First-principles data

| Formula | Space group | Case | Functional | Remark | Result |
|---|---|---|---|---|---|
| reaction Ti(C6H6)2(g) + 3 [Al(CH3)2Cl]2(g) + 9/2 H2(g) → Al3Ti(s) + 3 Al(CH3)Cl2(g) + 2 C6H6(g) + 9 CH4(g) | - | - | r2SCAN+rVV10//rev-vdW-DF2 | this method missed its lab check, putting depositions too far uphill | electronic reaction energy -3.22 eV; reaction free energy with each gas at 1 bar (200 °C) -5.92 eV; reaction free energy with each gas at 1 bar (300 °C) -6.59 eV; reaction free energy with each gas at 1 bar (400 °C) -7.23 eV |
| amorphous InGa3Zn2O8 with an amorphous Al2O3 overlayer | - | model's 4 O atoms bonded to two In, one Ga and one Zn in the amorphous InGa3Zn2O8 in a stack | PBEsol on HSE06 geometries | atoms' shifts narrowly missed their lab check; one small model of the interface | mean initial-state O 1s binding-energy shift (relative to the mean line inside the amorphous InGa3Zn2O8) 0.03 eV; lowest initial-state O 1s binding-energy shift (relative to the mean line inside the amorphous InGa3Zn2O8) -0.60 eV; highest initial-state O 1s binding-energy shift (relative to the mean line inside the amorphous InGa3Zn2O8) 0.24 eV |
| clean Ru(0001) surface | - | reaction RuO4 → RuO3* + O* at a full inhibitor layer of butylamine (bound by BuNH2 → C4H10N* + ½ H2; 2.5 per nm²), 1.57 nm² cell | optB88-vdW//r2SCAN+rVV10 | not checked against measurements; from a constrained structure, not a true saddle; its electronic state is in doubt | transition-state energy (relative to the separated reactants) -4.12 eV; activation barrier (from the adsorbed state) 0.47 eV; shift of the transition-state energy by the inhibitor (inhibited less uninhibited surface, each at its best site) 0.44 eV |
| aqueous oxidation of the Si-Si bond of SiH2(OH)-Si(GeH3)3 (a cluster model of SiGe) by peracetic acid | - | 3 further explicit waters, etchant at 1 mol/L, multistep oxidation | PBE0-D3(BJ)/SMD//B3LYP-D4 | this method missed its lab check | Gibbs energy barrier at 25 °C (largest rise from the reactants or any minimum reached first) 71.0 kJ/mol; log10 of the Eyring rate per bond in s⁻¹ (25 °C, 1 mol/L of etchant) 0.4 |
| P42/nmc tetragonal HfO2 containing 25% tin on the metal sites | - | stress-free, one quasi-random Hf24Sn8O64 cell | r2SCAN | the same calculation in r2SCAN+rVV10 missed its lab check; the tetragonal cell is distorted, and is tetragonal only on average | mean static permittivity (at fixed strain) 38.3; lowest principal static permittivity (at fixed strain) 15.9; middle principal static permittivity (at fixed strain) 40.9; highest principal static permittivity (at fixed strain) 58.1 |
| amorphous Si3N4 surface with 4.3 NH2 nm⁻² and 4.3 NH nm⁻² | - | reaction [C11H19O2]* + MoCl5 → Cl* + [C11H19O2]MoCl4 at a full inhibitor layer of 2,2,6,6-tetramethyl-3,5-heptanedione (enol) (bound by Hthd + NH2* → C11H19O2* + NH3; 1.7 per nm²), less one molecule per cell,, 1.16 nm² cell, gas at 10 Pa | transition-state theory on optB88-vdW//r2SCAN+rVV10 | not checked against measurements; a higher saddle may lie on the way; from a constrained structure, not a true saddle; its edge-sharing tetrahedra may be unusually reactive; its electronic state is in doubt; one patch of a glass that a learned potential made; the adsorbed precursor is ionized, so this holds only at about one per cell; the reference layer relaxed to a lower form; the slab has a lower form; with estimated vibrations | log10 of the net rate per site in s⁻¹, ignoring competing reactions (250 °C) -24.4; log10 of the net rate per site in s⁻¹, ignoring competing reactions (400 °C) -19.4; log10 of the net rate per site in s⁻¹, ignoring competing reactions (550 °C) -16.2 |
| gas-phase NH3 activation by IrCl3 through oxidative addition to yield IrH(NH2)Cl3 | - | - | transition-state theory with Eckart tunneling on ωB97M-V//ωB97X-D3(BJ) | this method missed its lab check on rates; needs a change of spin, so may be far slower; may be far slower at low pressure; the pair may be trapped as a complex; strong spin-orbit coupling is left out | log10 of the reaction probability per collision (100 °C, triplet path, high-pressure limit) -4.9; log10 of the reaction probability per collision (200 °C, triplet path, high-pressure limit) -4.8; log10 of the reaction probability per collision (300 °C, triplet path, high-pressure limit) -4.8; log10 of the reaction probability per collision (400 °C, triplet path, high-pressure limit) -4.7 |
| gas-phase reaction Zr(N(CH3)2)4 + HOSiH2OSiH2OH → Zr(OSiH2OSiH2OH)(N(CH3)2)3 + HN(CH3)2 | - | second reactant: a molecular model of a pair of neighbouring silanols; surface modeled: silica | ωB97X-D3(BJ) | - | H-N distance (new bond in the second product) 1.01 Å; H-N Mayer bond order (new bond in the second product) 0.98 |
| removal of one fluorine atom from an isolated InFBr2 molecule to leave InBr2 | - | - | B2GP-PLYP-D3(BJ)//ωB97X-D3(BJ) | not checked against measurements | bond dissociation energy at 0 K 4.38 eV |
| HF attack on cluster-modeled low-k organosilicate (Si(OH)2F-CH3) in water with Si-C bond rupture | - | 3 further explicit waters, etchant at 1 mol/L, associative path | ωB97M-V/SMD//B3LYP-D4 | this method missed its lab check | electronic energy of the reactant complex relative to the separated reactants -33.7 kJ/mol; electronic energy of the first transition state relative to the separated reactants (Si-F forms and H transfer) -6.8 kJ/mol; electronic energy of the intermediate relative to the separated reactants (adduct) -28.6 kJ/mol; electronic energy of the second transition state relative to the separated reactants (Si-C breaks and 2 H transfers) 97.0 kJ/mol; electronic energy of the product complex relative to the separated reactants -129.6 kJ/mol |
| TaSi2 | P6_222 | P_i | RPBE + defect scattering theory | not checked against measurements | residual resistivity in the dilute limit (averaged over directions) 60.0 μΩ cm per at.% |
| 4H-SiC | - | Hf_C, 4H polytype, hexagonal (h) C site, neutral, Hf relaxed off the site, like an interstitial beside a vacancy, averaged over directions | PBEsol (partly with r2SCAN force constants) + T-matrix and Boltzmann transport | the same calculation in r2SCAN missed its lab check; from a small supercell, whose images affect the defect strongly; rough, as it relaxed to another structure than r2SCAN's; that move may be an artifact of one k-point; rough, as its distortion may be an artifact of one k-point | lattice thermal conductivity at 300 K (1e17 defects/cm³) 417 W/(m K); lattice thermal conductivity at 300 K (1e18 defects/cm³) 367 W/(m K); lattice thermal conductivity at 300 K (1e19 defects/cm³) 221 W/(m K); lattice thermal conductivity at 300 K (1e20 defects/cm³) 77.0 W/(m K) |
| trisilylamine adsorbed on Ge(100)-(2×1), with one H on each dimer atom | - | coverage 0.78 per nm², intact | HSE06-D3//r2SCAN+rVV10 | not checked against measurements | adsorption energy (negative if bound) -0.65 eV |
| the gas-phase ligand exchange TiBr4 + AlI3 → TiBr3I + AlBrI2 | - | - | collision-limit rate theory on ωB97M-V//ωB97X-D3(BJ) | not checked against measurements; no saddle was found, and the real rate may be far lower | log10 of an upper bound on the rate constant in cm³ molecule⁻¹ s⁻¹ (100 °C, high-pressure limit) -9.9; log10 of an upper bound on the rate constant in cm³ molecule⁻¹ s⁻¹ (200 °C, high-pressure limit) -9.8; log10 of an upper bound on the rate constant in cm³ molecule⁻¹ s⁻¹ (300 °C, high-pressure limit) -9.8; log10 of an upper bound on the rate constant in cm³ molecule⁻¹ s⁻¹ (400 °C, high-pressure limit) -9.7 |
| bare monoclinic ZrO2(-111) | - | surface Zr atom (bonded to 6 O, and to Cl of the adsorbate; 0.9 Å below the adsorbate-free surface's top heavy atom) beside the adsorbed product of the step MoO2Cl2 → MoO2Cl* + Cl*, coverage 0.75 per nm² | HSE06 ΔSCF on r2SCAN+rVV10 geometries | its lab check passed, but had no case like this; the product may have lower forms; less sure for a transition metal in a compound | core-level Zr 3d5/2 binding-energy shift (relative to the substrate's own line) 0.44 eV |
| GaAs | F-43m | boron on a gallium site at an antiphase domain boundary lying on (110), after sliding sideways from the ideal structure, charge 0 | r2SCAN (VASP) | not checked against measurements; the reference site may not be converged | segregation energy (on the site nearest the fault plane, negative if bound) -0.260 eV |